Simulation summary

TASK gives interstitial H near SiO2 on polar Al0.25Ga0.75N faces (z = 4.8 Å into the Al0.25Ga0.75N from interface 2, Al0.25Ga0.75N N face (000-1) against SiO2, coordination 1 N (q = +1) and 3 Al (q = -1)) (remark: one site in one model; a metastable level in HSE06; the same calculation in HSE06 missed its lab check) a +1/0 CTL relative to the Al0.25Ga0.75N VBM of 3.44 eV and a 0/-1 CTL relative to the Al0.25Ga0.75N VBM of 1.10 eV.
HISS predicts that an Al vacancy in the near-interface region of Si3N4 on polar-face Al0.25Ga0.75N (Al0.25Ga0.75N side of interface 2, the N-face (000-1) of Al0.25Ga0.75N facing Si3N4, 3.9 Å in, 4 N neighbours) (remark: one site in one model; a nearby site is lower; a lower state of another sort isn't counted; the same calculation in HSE06 missed its lab check) has a -1/-2 CTL relative to the Al0.25Ga0.75N VBM of 2.63 eV.
HISS predicts that N on O's site near the interface of Al2O3 on Al0.25Ga0.75N(0001) (1.7 Å into the amorphous Al2O3 from interface 2, the N face, (000-1), of Al0.25Ga0.75N against Al2O3, at a site bonded to 3 Al) (remark: one site in one model; a metastable level in HSE06; the same calculation in HSE06 missed its lab check) has a +1/0 CTL relative to the Al0.25Ga0.75N VBM of 0.77 eV.